Computed values

| compound | theory | result |
|---|---|---|
| In_Si defect coordinated to 1 Ti and 4 Si at site 4 in plane 3 of Si/a-Ti<sub>0.50</sub>Si<sub>0.50</sub> junction sample 23 | r²SCAN | V<sub>doped</sub> − V<sub>undoped</sub> 7.95 Å3; residual energy E<sub>res</sub> after removing the dopant 0.00034 eV; unrecovered volume change after removing the dopant (magnitude) 0.016 Å3 |
| P hopping along O-Si⁴⁺-O at a Si(110)/SiO2 interface, model C (around 28: Si-O-Si 142° and 130°) at +5.0% strain | PET-MAD (a learned potential) | defect formation energy relative to the atom in c-Si 4.67 eV; reaction energy of the hop -1.23 eV |
| S hopping along Si⁰-Si¹⁺-SiH2(for O) at a Si(111)/SiO2 interface, model E (entry 20: Si-Si 2.30 Å, Si-O-Si 127°) | PET-MAD (a learned potential) | reaction energy of the hop -0.649 eV; hopping barrier 1.49 eV |
| B for Si in plane 3 (site 1, with 4 Si as neighbours) at a contact of amorphous Ti0.50Si0.50 on Si, wide sample 1 | HSE06 (our DFT code, unrelaxed) | segregation energy relative to the bulk -1.16 eV; electron barrier height shift 0.212 eV |
| H<sub>2</sub>FSi-OCH<sub>3</sub> + HF + CH<sub>3</sub>OH reaction | CCSD(T) at the basis limit | reaction barrier -0.238 eV; energy change of the reaction -0.311 eV |
| oxygen on Ta(110) | r²SCAN (VASP, free layers: 2, k points: 12, layers: 6, spin orbit: False) | adsorption energy of oxygen at a coverage of 1/4 ML -5.29 eV; work function change at 1/4 ML -0.37 eV |
| Σ27(115) grain boundary in Rh with Cl in hole 1 and O in hole 3 and Si for its tight atom | r²SCAN (our DFT code, on a learned potential's structure, coarse mesh) | segregation energy per point defect -1.39 eV; interfacial energy of the grain boundary -2.11 J/m² |
| a (20-23) grain boundary in Ru with C in hole 2 and S for its tight atom | PET-MAD (a learned potential) | segregation energy per point defect -0.658 eV; grain boundary expansion 0.656 Å |
| nitrogen migrating across the O–Si(IV)–O unit around site 79 in SiO<sub>2</sub> glass (model A, 137° and 138° Si–O–Si bridges) | PET-MAD (a learned potential) | defect formation energy relative to the atom in c-Si 3.74 eV; reaction energy of the hop -0.169 eV |
| Si<sub>0.5</sub>Ge<sub>0.5</sub>/amorphous Ti<sub>0.50</sub>(Si,Ge)0.50 interface (sample 3) with Al in place of Si at site 1 of layer 4 (neighboring atoms: 1 Ge and 3 Si) | r²SCAN (VASP, relaxed) | segregation energy relative to the bulk -0.0269 eV; electron barrier height shift 0.605 eV; V<sub>doped</sub> − V<sub>undoped</sub> -1.07 Å3 |
| a Σ19(116) grain boundary in Mo, second form | r²SCAN | interfacial energy of the grain boundary 2.21 J/m²; grain boundary expansion 0.138 Å; RA 0.8861 fΩ m² |
| As_Si at the a-Ti<sub>0.33</sub>Si<sub>0.67</sub>/Si contact (plane 2, site 1, 4 Si neighbours, sample 1) | a tunnelling model on r²SCAN (VASP, relaxed) | log₁₀(ρ<sub>c</sub> in Ω·cm²) -9.31 |
| Si<sub>0.5</sub>Ge<sub>0.5</sub>/amorphous Ti<sub>0.62</sub>(Si,Ge)0.38 interface (sample 3) with Ga in place of Si at site 1 of layer 2 (neighboring atoms: 1 Ge and 3 Si) | r²SCAN (VASP, relaxed, force limit: 0.01) | segregation energy relative to the bulk -0.302 eV; electron barrier height shift 0.107 eV; V<sub>doped</sub> − V<sub>undoped</sub> 0.534 Å3 |
| palladium migrating across the O–Si(IV)–O unit around site 79 in SiO<sub>2</sub> glass (model A, 137° and 138° Si–O–Si bridges) | PET-MAD (a learned potential) | reaction energy of the hop 0.159 eV; hopping barrier 0.166 eV |
| O* on +2%-strained Ni_ML/Zn/Ni(111) | r²SCAN (our DFT code) | adsorption energy of oxygen at a coverage of 1/4 ML -2.66 eV; E<sub>ads</sub>(O) from 1/4 to 1/2 ML -1.81 eV; energy of adsorption of additional oxygen from 1/2 up to 1 monolayer coverage -0.167 eV; frequency of the oxygen vibration normal to the surface at 1/4 ML coverage 506 cm-1 |
| Σ5(310) copper grain boundary with the atom at its most open site removed | PET-MAD (a learned potential) | segregation energy per point defect 0.17 eV; interfacial energy of the grain boundary 2.02 J/m²; grain boundary expansion 0.923 Å |